Calculations on hexagonal LuTa7O19 (lutetium tantalum oxide) (No. 188) with HSE06 yield a calculated Eg of 4.8 eV.
With r²SCAN, we obtain for trigonal Ni-Pd-Cu-Au compound Ni2Pd5Cu4Au (No. 164) a calculated Eg of 0.0 eV.